Calculated properties

crystal & space group & method & result \\
\hline
Bi2MnTiO6 & R3 & r2SCAN+U & volume 13.2 Å³/atom \\
tetragonal BaNiRhAs2 & I-4m2, no. 119 & DFT (r2SCAN) & mean interband ε2 from 800 to 2500 nm 18 \\